Computed values

La2Au2SbP (P3m1, No. 156) by DFT (PBEsol) -> C33 99.97 GPa, C44 45.39 GPa, ν_VRH 0.303, longitudinal sound velocity vl (polycrystalline) 3.848 km s⁻¹, polycrystalline transverse sound velocity 2.045 km s⁻¹, Debye temperature derived from elastic moduli 235.9 K